Simulation summary

* InGaZnO4 (P2/m), Au on Ga's site, with its cations ordered, net spin 0 μB at charge 0 and 1 μB at charge -1: r2SCAN (remark: from an extrapolated curve; such barriers missed their lab check, and real ones can be far lower) ΔE_b for e⁻ capture (Marcus), initial charge state 0 0.20 eV, non-radiative hole-capture barrier by Marcus theory, starting from charge state -1 0.09 eV
* monoclinic HfO2 (P21/c), interstitial Ru, net spin 0 μB at charge 0 and 1 μB at charge -1, in a metastable form at charge 0: HSE06 (remark: a lower electronic state was found; one charge is never the lowest (negative U); the host also self-traps holes; such barriers missed their lab check, and real ones can be far lower) non-radiative hole-capture barrier by Marcus theory, starting from charge state -1 1.34 eV
* α-quartz SiO2 (P3_221, #154), substitutional zinc on the silicon site (Zn_Si), net spin 2 μB at charge +2 and 1 μB at charge +1: HISS (remark: it has rearranged away from the named sites; the same atoms are lower as another defect; the spin is unsure; the carrier changes its orbital on the way; a real capture probably passes through an excited state; such barriers missed their lab check, and real ones can be far lower) non-radiative hole-capture barrier by Marcus theory, starting from charge state +1 0.11 eV
* β-Si3N4, carbon-hydrogen pair (C_Si–H_i), net spin 1 μB at charge 0 and 0 μB at charge -1, in a metastable form at charge -1: HSE06 (remark: one charge is never the lowest (negative U); it has rearranged away from the named sites; other motions may carry the capture; such barriers missed their lab check, and real ones can be far lower) ΔE_b for e⁻ capture (Marcus), initial charge state 0 0.02 eV
* Ge, sulfur substitutional (S_Ge), net spin 0 μB at charge +2 and 1 μB at charge +1: r2SCAN (remark: such barriers missed their lab check, and real ones can be far lower) ΔE_b for e⁻ capture (Marcus), initial charge state +2 2.01 eV, hole capture barrier E_b (classical, CCD, initial charge state q = +1) 0.00 eV, non-radiative hole-capture barrier by Marcus theory, starting from charge state +1 0.00 eV
* zincblende SiGe (F-43m, #216), tungsten in an interstitial position (W_i), an ordered alloy, net spin 1 μB at charge +1 and 0 μB at charge 0: DD-r²SCAN (remark: such barriers missed their lab check, and real ones can be far lower) non-radiative hole-capture barrier by Marcus theory, starting from charge state 0 0.09 eV
* Si, tantalum in an interstitial position (Ta_i), net spin 2 μB at charge +1 and 1 μB at charge 0: r2SCAN (remark: the spin is unsure; such barriers missed their lab check, and real ones can be far lower) ΔE_b for e⁻ capture (Marcus), initial charge state +1 0.45 eV, non-radiative hole-capture barrier by Marcus theory, starting from charge state 0 0.29 eV
* GaN, substitutional silicon on the nitrogen site (Si_N), net spin 1 μB at charge +2 and 2 μB at charge +1, in a metastable form at charge +1: DD-r²SCAN (remark: it has rearranged away from the named sites; one charge is never the lowest (negative U); the same atoms are lower as another defect; such barriers missed their lab check, and real ones can be far lower) ΔE_b for e⁻ capture (Marcus), initial charge state +2 0.05 eV, hole capture barrier E_b (classical, CCD, initial charge state q = +1) 2.38 eV, non-radiative hole-capture barrier by Marcus theory, starting from charge state +1 1.03 eV
* sapphire (Al2O3), substitutional iridium on the aluminum site (Ir_Al), net spin 0 μB at charge 0 and 1 μB at charge -1: r2SCAN (remark: the carrier changes its orbital on the way; such barriers missed their lab check, and real ones can be far lower) ΔE_b for e⁻ capture (Marcus), initial charge state 0 0.01 eV, non-radiative hole-capture barrier by Marcus theory, starting from charge state -1 2.10 eV
* 4H-SiC (P6_3mc, #186), gallium-vacancy pair (Ga_Si–Vac_C), on the hexagonal site of Si and the quasi-cubic site of C, net spin 0 μB at charge +1 and 1 μB at charge 0: HISS (remark: such barriers missed their lab check, and real ones can be far lower) ΔE_b for e⁻ capture (Marcus), initial charge state +1 0.24 eV, hole capture barrier E_b (classical, CCD, initial charge state q = 0) 1.89 eV, non-radiative hole-capture barrier by Marcus theory, starting from charge state 0 1.69 eV
* C (Fd-3m, #227), copper substitutional (Cu_C), net spin 2 μB at charge +1 and 3 μB at charge 0: DD-r²SCAN (remark: the spin is unsure; such barriers missed their lab check, and real ones can be far lower) non-radiative hole-capture barrier by Marcus theory, starting from charge state 0 0.82 eV
* monoclinic ZrO2, substitutional calcium on the zirconium site (Ca_Zr), net spin 0 μB at charge 0 and 1 μB at charge -1: HSE06 (remark: one charge is never the lowest (negative U); the carrier changes its orbital on the way; one vibration describes it poorly; the host also self-traps holes; from an extrapolated curve; such barriers missed their lab check, and real ones can be far lower) non-radiative hole-capture barrier by Marcus theory, starting from charge state -1 0.20 eV
* HfZrO4 (Pc, #7), vacant zirconium site (Vac_Zr), net spin 1 μB at charge -1 and 0 μB at charge -2: DD-r²SCAN (remark: the host also self-traps holes; such barriers missed their lab check, and real ones can be far lower) non-radiative hole-capture barrier by Marcus theory, starting from charge state -2 0.06 eV
* beta-Ga2O3 (C2/m, #12), carbon in an interstitial position (C_i), net spin 0 μB at charge +4 and 1 μB at charge +3: r2SCAN (remark: one charge is never the lowest (negative U); the host also self-traps holes; from an extrapolated curve; such barriers missed their lab check, and real ones can be far lower) non-radiative hole-capture barrier by Marcus theory, starting from charge state +3 0.01 eV
* hexagonal La2O3, substitutional zinc on the lanthanum site (Zn_La), net spin 0 μB at charge -1 and 1 μB at charge -2: r2SCAN (remark: one charge is never the lowest (negative U); one vibration describes it poorly; the host also self-traps holes; from an extrapolated curve; such barriers missed their lab check, and real ones can be far lower) non-radiative hole-capture barrier by Marcus theory, starting from charge state -2 1.66 eV
* bixbyite In2O3 (Ia-3, #206), substitutional iron on the indium site (Fe_In), on the In site with 6 O neighbours at a mean 2.18 Å, net spin 3 μB at charge +2 and 4 μB at charge +1, in a metastable form at charge +1: HISS (remark: a lower electronic state was found; such barriers missed their lab check, and real ones can be far lower) ΔE_b for e⁻ capture (Marcus), initial charge state +2 1.05 eV
* HfSiO4 (I41/amd), vacancy of Hf, net spin 0 μB at charge 0 and 1 μB at charge -1: HISS (remark: a lower electronic state was found; one charge is never the lowest (negative U); the carrier changes its orbital on the way; one vibration describes it poorly; such barriers missed their lab check, and real ones can be far lower) ΔE_b for e⁻ capture (Marcus), initial charge state 0 0.08 eV, hole capture barrier E_b (classical, CCD, initial charge state q = -1) 0.56 eV, non-radiative hole-capture barrier by Marcus theory, starting from charge state -1 0.23 eV